Simulation summary

- W3Mo (R-3m): GGA-PBE D(E) averaged from about 0.2 eV below to about 0.2 eV above E_F 0.496 states/eV per atom, average v_F 7.542 10⁵ m/s
- orthorhombic Fe4GaAlB4 (Cmmm, orthorhombic), FM state: GGA-PBEsol D(E) averaged from about 0.2 eV below to about 0.2 eV above E_F 0.421 states/eV per atom, spin polarization P close to the Fermi level -4.84 %, maximum site-projected spin moment 1.308 Bohr magnetons